DFT results

a free-standing (001) film of 8 cation layers cut from polar orthorhombic (Pca21) ZrO2, polar axis c, with 2 × (O replaced by 2 F) on each face per 27 Å² cell, faces named by its polarization as cut by one-shot HSE06 on r2SCAN+rVV10 orbitals and geometries (remark: not checked against measurements; the film left that phase as it relaxed, and what it became depends on the search) -> slab excess energy over the bulk crystal and isolated HF and H₂O at 0 K, divided by the combined area of both faces -1.581 J/m², energy measured from bulk monoclinic (P21/c) and reservoirs of free HF and H₂O at 0 K -266.8 meV per cation
unsupported 8-cation-layer (001) slab cleaved from ferroelectric o-HfO₂ (Pca21), polar axis: c, substitution: O → 2 F, substitutions per face per cell: 2, cell area: 26 Å², face labels: by as-cut polarization by PBEsol on r2SCAN+rVV10 geometries (remark: not checked against measurements; the film left that phase as it relaxed, and what it became depends on the search) -> slab excess energy over the bulk crystal and isolated HF and H₂O at 0 K, divided by the combined area of both faces -1.403 J/m², energy measured from bulk monoclinic (P21/c) and reservoirs of free HF and H₂O at 0 K -226.7 meV per cation, difference in vacuum energy level, positively poled face minus negatively poled face 0.00 eV